According to r²SCAN, the (001) facet of Tl₂ZnF₄ (I4/mmm, tetragonal) (6.9 Å thick) has an EA of 1.88 eV.

According to HISS, a neutral Al-on-Ga antisite in a sheet of GaAlSe3 (60-atom cell) has an EA of 3.79 eV.

According to HISS, the (11-20) facet of ordered CdS₀.₆Te₀.₄ (R3m, rhombohedral) (6.4 Å thick) has an EA of 3.61 eV.

At the HSE06 level, a (11-20)-cut slab of KNaGe₂As₂ (roughly 8 angstroms thick) shows an EA of 2.49 eV.

At the HSE06 level, the (11-20) surface of MgCd2S2Te (P3m1) (10.6 Å film) shows an EA of 3.66 eV.

At the sX-LDA level, the (100) facet of Na₄InBr₅ (I4/m, tetragonal) (9.6 Å thick) shows an EA of 2.17 eV.

According to HSEsol, the (100) facet of ordered Si₀.₅Ge₀.₅ (Fmmm, orthorhombic) (13.7 Å film with H-terminated surfaces) has an EA of 3.64 eV.

At the r2SCAN+D3(BJ) level, a nanosheet of AsSeCl (C2/m, monoclinic) (1-layer slab) shows an EA of 4.89 eV.

At the r2SCAN+rVV10 level, a nanosheet of InGaSTe (remark: doubtful) shows an EA of 4.80 eV.

At the r²SCAN level, V substituting for Ti in a sheet of TiCl2 (1 in 12) shows an EA of 3.78 eV.

According to GAM, a nanosheet of triclinic NbS₃ (N = 2 layers) has an EA of 4.28 eV.

At the LDA level, a (110)-cut slab of ZrO₂ (roughly 7 angstroms thick) shows an EA of 2.61 eV.

At the HISS level, the (11-20) facet of Cd₂HgZn₂Se₅ (R3m, rhombohedral) (6.3 Å thick) shows an EA of 3.86 eV.

According to LDA, the (11-20) facet of hexagonal GaP (7.7 Å thick) has an EA of 3.89 eV. Measurements on GaP (F-43m) find an electron affinity of 3.75 eV.

At the PBEsol level, the (001) surface of SrZnF4 (I41/a) (8.7 Å film) shows an EA of 3.00 eV.

According to PBEsol, the (100) facet of CdZn₂O₃ (I-4m2, tetragonal) (5.0 Å thick) has an EA of 4.73 eV.

According to mTASK, the (100) surface of Al2BP3 (Imm2) (9.0 Å film) has an EA of 4.08 eV.

At the HSE06 level, the (010) facet of Sc₂Ga₃AlN₆ (Cmmm, orthorhombic) (12.8 Å thick) shows an EA of 2.72 eV.

According to MGGAC, the (010) facet of Al₂Te₃ (Cc, monoclinic) (6.3 Å thick) has an EA of 4.11 eV.

At the PBEsol+D3 level, the (100) facet of MgCu₂GeSe₄ (I-42m, tetragonal) (5.7 Å thick) shows an EA of 3.38 eV.

According to r²SCAN, the (010) facet of BaN₃Cl (P2₁/m, monoclinic) (4.4 Å thick) has an EA of 1.77 eV.

According to PBEsol, a neutral Br vacancy in a sheet of H3OBr (35-atom cell) (remark: doubtful) has an EA of 3.25 eV.

According to r²SCAN, the (010) surface of Zn2HfO4 (Pbam) (9.6 Å film) has an EA of 2.76 eV.

According to HSE06, a nanosheet of HfTe₅ (remark: doubtful) has an EA of 4.28 eV.

At the PBEsol level, the (010) facet of Cu₂CdSiS₃Se (Cm, monoclinic) (15.5 Å thick) shows an EA of 4.31 eV.

According to optB88-vdW, a sheet of Zr2TiS4Se2 (Cm) (2 layers) has an EA of 5.65 eV.

According to r2SCAN+D3(BJ), a nanosheet of Mo₂S₂SeTe (Pm, monoclinic) (N = 2 layers) (remark: doubtful) has an EA of 3.80 eV.

According to LDA, the (100) facet of Ag₂Se (Pnma, orthorhombic) (10.5 Å thick) (remark: doubtful: the cells may differ in a second way, such as a distortion that only some of them made, so their differences needn't come from the stated change) has an EA of 5.10 eV.

At the HSE06 level, the (010) facet of Ga₃P₂As (Cc, monoclinic) (17.5 Å thick) shows an EA of 3.94 eV.

According to PBEsol, the (010) surface of GaTaO4 (Pbcn) (11.6 Å film) has an EA of 3.91 eV.

At the HSE06 level, the (010) surface of RbVO3 (Pbcm) (5.7 Å film) shows an EA of 2.65 eV.

At the HSE12s+SOC level, the (010) surface of Ba2CaMoO6 (C2/m) (11.7 Å film) shows an EA of 2.56 eV.